At the rev-vdW-DF2 level, BHOC(CH3)(CHC(CH3)(O)) adsorbed on Co(0001) (remark: this method missed its lab check) shows a formation energy (against BH3(g), H2O(g), CH4(g) and H2(g)) of 2.21 eV.
At the HISS level, a water interstitial (H2O or 2 OH) in a-InGaZnO4 (quench rate 3 K ps⁻¹) (at a site beside a void where it rests at charge 0 as two hydroxyls, with O bonded to In at 2.18 Å, In at 2.31 Å, Zn at 2.38 Å, and O bonded to Zn at 2.05 Å, In at 2.12 Å, In at 2.38 Å, Fermi level at the conduction band minimum, against water vapour) (remark: a learned potential made the glass; not checked against measurements, and a related check on crystals missed; without dispersion; one site in one model) shows a formation energy (charge 0) of -0.66 eV.
According to optB88-vdW//rev-vdW-DF2, CH3NC(CH3)NC adsorbed on the Ir(111) surface (remark: the same calculation in rev-vdW-DF2 missed its lab check) has a formation energy (against CH4(g), NH3(g) and H2(g)) of 3.82 eV.
At the RPBE//rev-vdW-DF2 level, CH2CHCH* on TiSi2(131) (C54 phase, Si/Ti termination, cell with a < b < c) (remark: the same calculation in rev-vdW-DF2 missed its lab check) shows a formation energy (against CH4(g) and H2(g)) of 3.13 eV.
At the rev-vdW-DF2 level, RuH2(PF3)3 on CO-precovered Ru(0001) (5.7 CO/nm²) (1.59 nm² cell) (remark: this method missed its lab check on clean surfaces) shows a formation energy (against Ru(s), HF(g), PH3(g) and H2(g)) of -8.15 eV.
At the r2SCAN level, N on O's site in amorphous In-Ga-Zn oxide (In:Ga:Zn = 4:1:1) (at an O site originally bonded to Ga at 1.98 Å, Zn at 2.05 Å, In at 2.11 Å, In at 2.21 Å, Fermi level at the conduction band minimum, against ½N2 and ½O2) (remark: a learned potential made the glass; not checked against measurements, and a related check on crystals missed; a single hole may be bound too weakly; one site in one model; may include the glass's own relaxation) shows a formation energy (charge 0) of 4.84 eV.
According to RPBE//rev-vdW-DF2, CH3NC adsorbed on the Ni(111) surface (remark: the same calculation in rev-vdW-DF2 missed its lab check) has a formation energy (against CH4(g), NH3(g) and H2(g)) of 3.04 eV.
At the RPBE//rev-vdW-DF2 level, AlH3I adsorbed on the Cu(111) surface (remark: the same calculation in rev-vdW-DF2 missed its lab check; a bond is so stretched that an adsorbate may be little more than its pieces; some starts fell apart, so it may be short-lived) shows a formation energy (against Al(s), HI(g) and H2(g)) of -1.00 eV.
According to RPBE//rev-vdW-DF2, MoH2 on Si-terminated Mo3Si(110) (remark: the same calculation in rev-vdW-DF2 missed its lab check) has a formation energy (against Mo(s) and H2(g)) of 0.63 eV.
At the HSE06 (relaxed in HSE06) level, a substitutional H on an O site in amorphous indium zinc oxide (In/Zn = 1/2) (mean over sites, Fermi level at the conduction band minimum, against ½O2 and ½H2) (remark: a learned potential made the glass; not checked against measurements) shows a formation energy (charge +1) of 2.59 eV.
According to HISS, a-Ga-Zn-O (Ga:Zn = 1:5) containing an F_i defect (at a site where it rests at charge -1 as a fluoride ion, with F bonded to Zn at 1.95 Å, Zn at 2.08 Å, Fermi level at the conduction band minimum, against ½F2) (remark: a learned potential made the glass; not checked against measurements; one site in one model) has a formation energy (charge -1) of -4.40 eV.
According to RPBE on r2SCAN geometries, neutral V_W in cubic W (space group Pm-3n, #223) (remark: not checked against measurements) has a formation energy of 3.47 eV.